r²SCAN+rVV10 run on Ca(111) on TiSi(210) (FeB structure) (remark: this method failed its lab check) finished: work of separation = 1.80 J/m2, W_adh (upper limit 2 × metal surface energy) = 1.12 J/m2, contact angle = 0 deg
r²SCAN+rVV10 run on CuAl2-structured Ta2B(101) with an Ir(001) overlayer (remark: this method failed its lab check) finished: work of separation = 6.12 J/m2, W_adh (upper limit 2 × metal surface energy) = 6.12 J/m2, contact angle = 44 deg
r²SCAN+rVV10 run on tetragonal Ni3P(110) on top of hexagonal TaB2(10-12) finished: work of separation = 3.58 J/m2, smallest cross-interface atomic separation = 2.04 angstrom, CPD = 0.82 eV
r²SCAN+rVV10 run on orthorhombic MgSiN2(010) on top of orthorhombic PdF4(100) finished: work of separation = 3.09 J/m2, smallest cross-interface atomic separation = 1.58 angstrom, interface dipole = -4.44 eV
r²SCAN+rVV10 run on rock salt-structured HfN(110) with a Mg(0001) overlayer finished: work of separation = 2.23 J/m2, W_adh (upper limit 2 × metal surface energy) = 1.33 J/m2, contact angle = 0 deg, interface distance d_int = 2.38 angstrom
r²SCAN+rVV10 run on orthorhombic Ni2Ge(100) on top of hexagonal CdSe(11-20) (remark: this method failed a lab check: work of separation) finished: work of separation = 1.10 J/m2
r²SCAN+rVV10 run on hexagonal AuSn(10-11) on top of tetragonal AlGaAs2(100) [zincblende (110)] (remark: this method failed a lab check: work of separation) finished: work of separation = 1.07 J/m2
r²SCAN+rVV10 run on P63/mmc Nb2GaC(0001) on P42/nmc HfO2(101) (remark: this method failed a lab check: work of separation) finished: work of separation = 2.16 J/m2
r²SCAN+rVV10 run on NaTl-type LiGa(110) on top of monoclinic Ni5Ge3(100) finished: work of separation = 2.47 J/m2, smallest cross-interface atomic separation = 2.29 angstrom, CPD = -0.83 eV
r²SCAN+rVV10 run on bcc V(110) on top of cubic La2O3(110) (remark: this method failed a lab check: work of separation) finished: work of separation = 1.83 J/m2
r²SCAN+rVV10 run on HfO2(111) (baddeleyite type) with a Sr(111) overlayer (remark: this method failed its lab check) finished: work of separation = 1.02 J/m2, contact angle = 0 deg
r²SCAN+rVV10 run on trigonal NiTe2(0001) on top of orthorhombic SrNbO3(010) finished: work of separation = 1.34 J/m2, smallest cross-interface atomic separation = 3.23 angstrom, CPD = 2.43 eV
r²SCAN+rVV10 run on tetragonal TaAs(103) on top of orthorhombic Ag2SO4(111) (remark: this method failed a lab check: work of separation) finished: work of separation = 1.11 J/m2
r²SCAN+rVV10 run on B-terminated aluminium diboride-structured HfB2(0001) with an Ag(111) overlayer finished: work of separation = 2.86 J/m2, W_adh (upper limit 2 × metal surface energy) = 2.48 J/m2, contact angle = 0 deg, interface distance d_int = 2.17 angstrom
r²SCAN+rVV10 run on monoclinic tungsten trioxide-structured WO3(−101) with a Co(0001) overlayer (remark: this method failed a lab check: a work of adhesion's change between two substrates) finished: work of separation = 0.98 J/m2, W_adh (upper limit 2 × metal surface energy) = 0.98 J/m2, contact angle = 128 deg
r²SCAN+rVV10 run on Pm-3m ScAl3(110) on Fm-3m Co2FeAl(110) finished: work of separation = 3.77 J/m2, smallest cross-interface atomic separation = 2.36 angstrom, CPD = -0.75 eV